crystal & space group & system & theory & remark & result \\
\hline
PtSi4 & Ccce & - & MS-B86bl & - & density of states within about 0.2 eV of the Fermi energy 0.090 states/eV per atom \\
Cu$_2$Ni$_6$Zn & Fmmm, no. 69 & - & HSE12s & doubtful: it relaxed to a cell whose proportions differ from the given one's by over 8% & density of states within about 0.2 eV of the Fermi energy 0.258 states/eV per atom; degree of spin polarisation around E$_F$ -15.22 %; maximum local spin moment 1.023 μ_B \\
A15 AlMo$_3$ & - & under biaxial strain of +2.25% in the (111) plane & rev-vdW-DF2 & doubtful: the average over energy may be far from the value at the Fermi level itself, and can even change the other way & density of states within about 0.2 eV of the Fermi energy 0.481 states/eV per atom \\
NiCo2Ge2 & Pmma & - & DFT-r2SCAN & - & density of states within about 0.2 eV of the Fermi energy 0.634 states/eV per atom \\
C$_2$MoTa & P-6m2, no. 187 & under +6.75% shear between [0001] and [11-20] & DFT-HSE06 & - & density of states within about 0.2 eV of the Fermi energy 0.360 states/eV per atom; mean Fermi velocity ⟨v$_F$⟩ 5.174 10⁵ m/s \\
C$_3$Si$_2$ & Imma, no. 74 & under biaxial strain of +1.6% in the (010) plane & optB88-vdW & doubtful: the k-mesh, or the interpolation on it, may be too coarse & density of states within about 0.2 eV of the Fermi energy 0.221 states/eV per atom \\
CoGe$_3$Lu & I4mm, no. 107 & - & HISS & - & density of states within about 0.2 eV of the Fermi energy 0.201 states/eV per atom \\
L12 TiPt3 & Pm-3m & - & PBEsol+D3(BJ) & doubtful & density of states within about 0.2 eV of the Fermi energy 0.454 states/eV per atom; mean Fermi velocity ⟨v$_F$⟩ 2.524 10⁵ m/s \\
CuPdTi$_4$ & P4/mmm, no. 123 & - & optB88-vdW & - & density of states within about 0.2 eV of the Fermi energy 0.548 states/eV per atom \\
S$_2$Se$_2$V$_5$ & C2/m, no. 12 & under biaxial strain of +1.2% in the (001) plane & TASK & - & density of states within about 0.2 eV of the Fermi energy 0.638 states/eV per atom \\
NiRhRu$_4$ & P3m1, no. 156 & external pressure of 5 GPa & DFT-HSE06 & - & density of states within about 0.2 eV of the Fermi energy 0.697 states/eV per atom \\
infinite-layer GdNiO$_2$ & - & external pressure of 4 GPa & r²SCAN+SOC & - & density of states within about 0.2 eV of the Fermi energy 0.125 states/eV per atom; maximum local spin moment 6.733 μ_B; maximum absolute m$_{orb}$ over all atomic sites 0.059 μ_B \\
In$_3$Rh$_4$Sc & R-3m, no. 166 & under +6.75% shear between [1-100] and [0001] & r²SCAN+SOC & doubtful: the average over energy may be far from the value at the Fermi level itself, and can even change the other way & density of states within about 0.2 eV of the Fermi energy 0.465 states/eV per atom \\
HgSnZnSe3 & P3m1 & - & DFT-PBEsol & - & density of states within about 0.2 eV of the Fermi energy 0.221 states/eV per atom \\
CHgMn$_2$ & R-3m, no. 166 & - & AM05 & - & density of states within about 0.2 eV of the Fermi energy 0.549 states/eV per atom; mean Fermi velocity ⟨v$_F$⟩ 2.871 10⁵ m/s; degree of spin polarisation around E$_F$ -45.81 %; maximum local spin moment 2.400 μ_B \\
Ga$_2$Pu & P6/mmm, no. 191 & - & DFT-r2SCAN & - & density of states within about 0.2 eV of the Fermi energy 0.924 states/eV per atom; mean Fermi velocity ⟨v$_F$⟩ 2.472 10⁵ m/s; degree of spin polarisation around E$_F$ 47.11 %; maximum local spin moment 5.317 μ_B \\
Pd$_3$Pt$_3$V$_2$ & Fmmm, no. 69 & - & optB88-vdW & - & density of states within about 0.2 eV of the Fermi energy 1.140 states/eV per atom; degree of spin polarisation around E$_F$ 79.82 %; maximum local spin moment 1.345 μ_B \\
CuRh & I4$_1$/amd, no. 141 & - & optPBE-vdW & - & density of states within about 0.2 eV of the Fermi energy 1.417 states/eV per atom; mean Fermi velocity ⟨v$_F$⟩ 1.996 10⁵ m/s; modulus of rigidity (Hill average) 65.81 GPa; Hill-averaged Young's modulus 176.5 GPa; elastic tensor component C$_{11}$ 231.4 GPa; elastic tensor component C$_{12}$ 160.9 GPa \\
Fe3PtNi4 & Pmmm & +1% uniaxial strain along [100] & WC & - & density of states within about 0.2 eV of the Fermi energy 0.874 states/eV per atom; degree of spin polarisation around E$_F$ -56.65 %; maximum local spin moment 2.845 μ_B \\
AgAu$_2$Sn$_6$ & C2/m, no. 12 & - & DFT-r2SCAN & - & density of states within about 0.2 eV of the Fermi energy 0.399 states/eV per atom \\
BaMg$_2$Si$_2$Sr & P4mm, no. 99 & - & DFT-HSE06 & - & density of states within about 0.2 eV of the Fermi energy 0.050 states/eV per atom \\
AgFeNi$_3$ & Cmcm, no. 63 & - & DFT-HSE06 & - & density of states within about 0.2 eV of the Fermi energy 0.298 states/eV per atom; degree of spin polarisation around E$_F$ -28.57 %; maximum local spin moment 3.475 μ_B \\
Y2Au3Si & Pmm2 & +0.5% biaxial strain in the (100) plane & MS-PBEl & - & density of states within about 0.2 eV of the Fermi energy 0.420 states/eV per atom \\
body-centered cubic Mo & - & -2.25% (111) biaxial strain, out-of-plane dimension fixed & DFT-r2SCAN & - & density of states within about 0.2 eV of the Fermi energy 0.558 states/eV per atom; mean Fermi velocity ⟨v$_F$⟩ 8.710 10⁵ m/s; elastic strain energy 33.78 meV per atom; mean in-plane normal stress in the tension-positive convention -15.70 GPa \\
C$_3$Mn$_2$V$_2$ & C2/m, no. 12 & - & DFT-PBEsol & - & density of states within about 0.2 eV of the Fermi energy 0.690 states/eV per atom; degree of spin polarisation around E$_F$ -2.56 %; maximum local spin moment 0.767 μ_B \\
FeMnNi$_5$Pd & Amm2, no. 38 & - & DFT-PBEsol & - & density of states within about 0.2 eV of the Fermi energy 0.718 states/eV per atom; degree of spin polarisation around E$_F$ -38.04 %; modulus of rigidity (Hill average) 103.1 GPa; Hill-averaged Young's modulus 266.2 GPa; maximum local spin moment 3.316 μ_B; Poisson's ratio (Voigt–Reuss–Hill average) 0.291 \\
IrNi$_3$Y$_2$ & R-3m, no. 166 & - & DFT-HSE06 & - & density of states within about 0.2 eV of the Fermi energy 0.648 states/eV per atom \\
BiCu & Pmma, no. 51 & - & SCAN+rVV10 & - & density of states within about 0.2 eV of the Fermi energy 0.317 states/eV per atom \\
AsTe & Cmcm & - & r²SCAN+rVV10 & - & density of states within about 0.2 eV of the Fermi energy 0.454 states/eV per atom \\
GeOs$_3$ & Pm-3m, no. 221 & lattice fixed to that of Fe$_3$Ge & MVS & - & density of states within about 0.2 eV of the Fermi energy 1.252 states/eV per atom; mean Fermi velocity ⟨v$_F$⟩ 3.733 10⁵ m/s \\
Ag$_4$InSbSn$_2$ & I4/mmm, no. 139 & - & r²SCAN+rVV10 & - & density of states within about 0.2 eV of the Fermi energy 0.450 states/eV per atom \\
IrPd & I4$_1$/amd, no. 141 & lattice fixed to that of IrNi & DFT-r2SCAN & - & density of states within about 0.2 eV of the Fermi energy 0.827 states/eV per atom; mean Fermi velocity ⟨v$_F$⟩ 5.165 10⁵ m/s; modulus of rigidity (Hill average) 221.0 GPa; Hill-averaged Young's modulus 588.8 GPa; elastic tensor component C$_{11}$ 787.9 GPa; elastic tensor component C$_{12}$ 531.6 GPa \\